compound  space group  case  theory  migration barrier for Na by vacancies [eV]
Na₂CdO₂  Pbcn, no. 60  ion: Na, by: vacancy, directions: 1  r²SCAN (on a learned potential's structures, which DFT didn't relax again where its forces were small, with any size correction from that potential's own relaxations)  0.18